crystal & symmetry & system & theory & remark & result \\
\hline
V$_5$RhSi$_2$ & P$\bar{4}$m2, no. 115 & - & HSE06 & - & density of states within about 0.2 eV of the Fermi energy 0.502 states/eV per atom \\
Si$_2$S$_3$ & R$\bar{3}$m, no. 166 & - & r²SCAN+rVV10 & without LO-TO splitting & highest Γ-point phonon frequency 498 cm^-1 \\
AgCd$_2$AlTe$_4$ & I$\bar{4}$2m, no. 121 & at 4.5 GPa & PBEsol & - & lowest optical phonon frequency at Γ (imaginary shown as negative) 13.45 cm^-1 \\
YScO$_4$ & Cm, no. 8 & +1% equibiaxial strain in (010) & r2SCAN & - & lowest optical phonon frequency at Γ (imaginary shown as negative) 163.9 cm^-1; ⟨ε$_∞$⟩ 4.187; orientationally averaged refractive index in the long-wavelength limit 2.046 \\